As measured, Cd (hcp, P63/mmc) has a work function of 4.08 eV. A (10-13) slab of hcp Cd was studied in r²SCAN+rVV10, where its work function equals 4.10 eV.
A (001) slab of monoclinic Ba4 Ir9 Rh14 Tb8 (P2/m) was studied in DFT-r2SCAN, where its work function equals 1.99 eV.
Within DFT-r2SCAN, a (0001) slab of trigonal B3 Cu1 Hf2 (P-3m1) is found to have a work function of 3.48 eV.
Within DFT-r2SCAN, a (11-20) slab of hexagonal Al3 Ca1 (P6_3/mmc) is found to have a work function of 3.67 eV.
A (101) slab of tetragonal Al2 Mo1 Ti1 (I4/mmm) was studied in DFT-r2SCAN, where its work function equals 3.88 eV.
Within r²SCAN+rVV10, a (0001) slab of hexagonal Ba5 Bi3 (P6_3/mcm) is found to have a work function of 1.65 eV.
Within DFT-r2SCAN, a (110) slab of orthorhombic O4 Sc2 Zr1 (Cmcm) is found to have a work function of 3.66 eV.
Within DFT-r2SCAN, a (133) slab of orthorhombic Mn2B is found to have a work function of 4.35 eV.
When Na (bcc, Im-3m) is measured, the work function is 2.75 eV. A (100) slab of tetragonal Na (P4_2/mnm) was studied in DFT-r2SCAN, where its work function equals 2.74 eV.
A (130) slab of tetragonal Ta5C4H (I4/m) was studied in DFT-r2SCAN, where its work function equals 3.59 eV.
Within DFT-r2SCAN, a (103) slab of tetragonal Ni3 Si1 Zn2 (P4/mmm) (no spin) is found to have a work function of 4.91 eV.
Within r²SCAN+rVV10, a (11-1) slab of monoclinic As1 Rh2 Sn1 (P2_1/m) is found to have a work function of 4.60 eV.